Computed values

PBEsol predicts that tetragonal TiV (space group I4_1/amd) has a mass density of 5.625 g/cm^3, a mean NN distance of 2.666 Å, an a of 6.153 Å, a unit-cell parameter c of 6.163 Å and a mean V-site bond distance (CN = 8) of 2.666 Å.

r²SCAN gives Ga4I7 (space group R-3m) a mass density of 4.325 g/cm^3, a mean NN distance of 2.787 Å, an a of 8.047 Å, a unit-cell parameter c of 47.95 Å and an avg. 1NN shell distance (I site) of 2.665 Å.